formula & method & remark & n-type SBH [eV] & p-type SBH [eV] \\
\hline
Pm3̄m TmAu(100) contact to R3c zinc metastannate (112̄0) & r2SCAN+rVV10 with HSE06 band edges & this method failed a lab check: a barrier's change between two metals on one substrate; 4f levels left out & -0.669 & 3.81 \\